Simulation summary

* Pd8InGe2 (Immm): r2SCAN meta-GGA resistivity at 300 K of a square wire 8 nm wide in r2SCAN, with any correction for spin-orbit coupling 21.5 μΩ cm, Drude lifetime of the electrons at 300 K in r2SCAN, with any correction for spin-orbit coupling 17.6 fs, phonon-limited resistivity at 77 K by Ziman's formula in r2SCAN, with any correction for spin-orbit coupling 2.20 μΩ cm, plasma energy in r2SCAN, with any correction for spin-orbit coupling 4.94 eV, rise of the phonon-limited resistivity with temperature at 300 K in r2SCAN, with any correction for spin-orbit coupling 0.349 % per K, ratio of the highest to the lowest resistivity by direction in r2SCAN, with any correction for spin-orbit coupling 1.62